{"compound": "PdPtNi₆", "space_group": "P4/mmm, No. 123", "method": "LAK", "remark": "doubtful: it includes the strain energy of another functional's geometry", "formation enthalpy [eV per atom]": -0.01}
{"compound": "TiCoSi", "space_group": "P6̄2m, No. 189", "system": "+1% (0001) biaxial strain, out-of-plane dimension fixed", "method": "DFT (r2SCAN)", "calculated electronic band gap [eV]": 0.00}
{"compound": "AuBiH₄", "space_group": "Cmmm, No. 65", "method": "PBE+D3(BJ)", "formation enthalpy [eV per atom]": 0.46}
{"compound": "39R-SiC", "space_group": "R3m", "system": "+2.25% uniaxial strain along [0001]", "method": "DFT (PBEsol)", "average strain perpendicular to the loading direction [%]": -0.191}